Simulation summary

LDA predicts that KNbS2 (potassium niobium sulfide) in P-6m2 has a CBM effective mass of 0.78 m₀.